Computed values

monoclinic Ta4Pt (C2/m) by SG4 => calculated electronic band gap 0.00 eV
tetragonal ScZr4TiSi4 (P4/m) by HSE06 (remark: doubtful: it includes the strain energy of another functional's geometry) => formation enthalpy -0.92 eV per atom